Simulation summary

With transition-state theory on optB88-vdW//r²SCAN+rVV10, we obtain for (cyclopentadienyl)tris(dimethylamido)hafnium adsorbed on amorphous SiO2 with a surface F density of 4.1 nm⁻² (1.45 nm² periodic slab, gas held at 10 Pa) (remark: not checked against measurements; one patch of a glass that a learned potential made; the slab has a lower form) a log10 of the equilibrium fractional coverage by the intact molecule, ignoring reactions (250 °C) of -9.8.
Calculations on trimethylgallium adsorbed on a full inhibitor layer of aniline (bound by aniline + OH* → C6H6N* + H2O; 4.5 per nm²) on amorphous Al2O3 with 7.2 OH per nm² (1.11 nm² cell, gas at 10 Pa) with transition-state theory on ωB97M-V//r²SCAN+rVV10 (remark: not checked against measurements; one patch of a glass that a learned potential made; the slab has a lower form; with estimated vibrations) yield a log10 of the equilibrium fractional coverage by the intact molecule, ignoring reactions (250 °C) of -8.5.
Calculations on bis(cyclopentadienyl)nickel adsorbed on bare Ru(0001) (1.01 nm² cell, gas at 10 Pa) with transition-state theory on optB88-vdW//r²SCAN+rVV10 (remark: not checked against measurements; crowded by its periodic images; the adsorbed molecule has a nearly broken bond) yield a log10 of the equilibrium fractional coverage by the intact molecule, ignoring reactions (250 °C) of 0.0.
Calculations on MoCl5 adsorbed on a full inhibitor layer of trichloro(propyl)silane (bound by Si(nPr)Cl3 + H* → SiC3H7Cl2* + HCl; 2.6 per nm²), less one molecule per cell, on amorphous Si3N4 with 4.3 NH2 and 4.3 NH per 100 Å² of surface (1.16 nm² periodic slab, gas held at 10 Pa) with transition-state theory on r²SCAN+rVV10 (remark: not checked against measurements; one patch of a glass that a learned potential made; the slab has a lower form; with estimated vibrations) yield a log10 of the equilibrium fractional coverage by the intact molecule, ignoring reactions (400 °C) of -9.7.
Calculations on HfCl4 adsorbed on a full inhibitor layer of 3-hexyne (bound by hexyne → C6H9* + ½ H2; 2.7 per nm²), less one molecule per cell, on clean (111) surface of copper (1.48 nm² periodic slab, gas held at 10 Pa) with transition-state theory on optB88-vdW//r²SCAN+rVV10 (remark: not checked against measurements; with estimated vibrations) yield a log10 of the equilibrium fractional coverage by the intact molecule, ignoring reactions (250 °C) of -2.4.
Calculations on MoOCl4 adsorbed on a full inhibitor layer of aniline (bound by aniline → C6H6N* + ½ H2; 4.5 per nm²), less one molecule per cell, on bare TiN(100) slab (1.78 nm² periodic slab, gas held at 10 Pa) with transition-state theory on rev-vdW-DF2//r²SCAN+rVV10 (remark: not checked against measurements; with estimated vibrations) yield a log10 of the equilibrium fractional coverage by the intact molecule, ignoring reactions (400 °C) of 0.0.
With transition-state theory on HSE06-D3(BJ)//r²SCAN+rVV10, we obtain for tetrakis(tert-butoxo)hafnium adsorbed on a full inhibitor layer of butanethiol (bound by BuSH + OH* → C4H9S* + H2O; 3.3 per nm²), less one molecule per cell, on amorphous HfO2 with 6.7 OH per nm² (1.19 nm² cell, gas at 10 Pa) (remark: not checked against measurements; crowded by its periodic images; one patch of a glass that a learned potential made; with estimated vibrations) a log10 of the equilibrium fractional coverage by the intact molecule, ignoring reactions (250 °C) of -7.5.
Calculations on MoCl5 adsorbed on a full inhibitor layer of pyrrole (bound by pyrrole → C4H4N* + ½ H2; 4.7 per nm²) on clean (110) surface of tungsten (1.48 nm² periodic slab, gas held at 10 Pa) with transition-state theory on rev-vdW-DF2//r²SCAN+rVV10 (remark: not checked against measurements; each molecule is taken to wait as the bound ion; the adsorbed precursor is ionized, so this holds only at about one per cell; with estimated vibrations) yield a log10 of the equilibrium fractional coverage by the intact molecule, ignoring reactions (400 °C) of -0.1.